Cs2TlIrCl6 (Fm-3m) by PBEsol -> bulk elastic modulus 25 GPa
MoTeSe (Cm) by r²SCAN+rVV10 -> mass density 7.161 g/cm3, mean distance to the closest neighbouring atom 2.591 Å, cell parameter a 14.00 Å, cell length b 3.425 Å, c-axis lattice parameter 10.41 Å, lattice parameter β (conventional cell) 122.5 deg
NiZrSi (P$\bar{6}$2m) by r²SCAN+rVV10+SOC -> density of electronic states g(E) within roughly 0.2 eV on either side of the Fermi level 0.489 states/eV per atom
ordered AuBr$_{0.5}$I$_{0.5}$ (P$\bar{4}$2$_{1}$m), -0.5% strain applied along the [110] axis by HSE06+D3(BJ) (remark: without LO-TO splitting) -> ω$_{max}$(Γ) 239 cm^-1
LuMgNO (P4/mmm) by PBEsol -> CBM effective mass 0.17 m₀
Ca4Ni (Pm-3m) by PET-OMat-S (machine-learned potential) -> E$_{f}$ -0.05 eV atom⁻¹
B5N4Sb (I-4m2) by SOGGA -> volume per atom 8.1 Å3/atom
Ba$_{2}$SiO$_{4}$ (barium orthosilicate) (I4/mmm) by RPA@r²SCAN -> E$_{f}$ -2.96 eV atom⁻¹ [expt.: Ba2SiO4 (Pnma): formation enthalpy = -2287.8 kJ/mol (298 K)]
CuAu$_{4}$Si (Cmmm), at the lattice parameters of Au$_{4}$CuGa by optB86b-vdW -> density of electronic states g(E) within roughly 0.2 eV on either side of the Fermi level 0.317 states/eV per atom
ZrNbGaC (P-6m2) by PBEsol+DMFT -> maximum PM-phase persistent d-shell moment 0.060 μ_B, instantaneous d-shell moment (maximum over sites) 1.694 μ_B, quasiparticle mass enhancement factor m*/m$_{b}$ 1.036
ordered Cd$_{0.75}$Zn$_{0.25}$Se (I$\bar{4}$2m) by Stillinger-Weber (force field) -> volume per atom 26.4 Å3/atom
In$_{2}$GeTe (I$\bar{4}$2d) by r²SCAN+rVV10 -> volume per atom 32.3 Å3/atom
ordered SrSe$_{0.25}$Te$_{0.75}$ (Cmmm), at the lattice parameters of Ba$_{4}$SeTe$_{3}$ by r2SCAN (remark: without LO-TO splitting) -> ω$_{max}$(Γ) 134 cm^-1
CdTi$_{3}$ (P6$_{3}$/mmc) by HSE06 -> density of electronic states g(E) within roughly 0.2 eV on either side of the Fermi level 1.137 states/eV per atom
GaBNP (P3m1), under biaxial strain of -3.6% in the (0001) plane by PBEsol -> CBM effective mass 0.24 m₀
antiperovskite Mn3HgN (Pm-3m) by PET-OMat-S (machine-learned potential) (remark: not the ground state) -> E$_{f}$ -0.14 eV atom⁻¹
TiCr2SiC4 (P3m1) by vdW-DF-C09 -> density of electronic states g(E) within roughly 0.2 eV on either side of the Fermi level 0.376 states/eV per atom
LiAlS$_{2}$ (lithium aluminum disulfide) (P$\bar{4}$m2) by PBEsol -> E$_{f}$ -1.27 eV atom⁻¹
Cd$_{2}$PAt (I$\bar{4}$2d) by PBEsol (remark: without LO-TO splitting) -> ω$_{max}$(Γ) 354 cm^-1
K2Na2SeTe (P4mm) by PBEsol -> bulk elastic modulus 20 GPa
AgBPbO$_{4}$ (I$\bar{4}$) by PBEsol+D3(BJ) -> calculated energy gap 0.00 eV
Al$_{4}$Nb$_{2}$La (I4/mmm) by PBEsol -> volume per atom 18.9 Å3/atom
Ag$_{6}$AsPS$_{8}$ (Pm), -1.6% strain applied along the [100] axis by HSE06 -> lowest zone-center optical phonon frequency (negative if imaginary) 28.04 cm^-1
GaCuIr$_{2}$ (Fm$\bar{3}$m), at the lattice parameters of Ir$_{2}$CuAl by r2SCAN -> mean distance to the closest neighbouring atom 2.576 Å, ⟨d⟩ from the Ga site to its 8 NNs 2.576 Å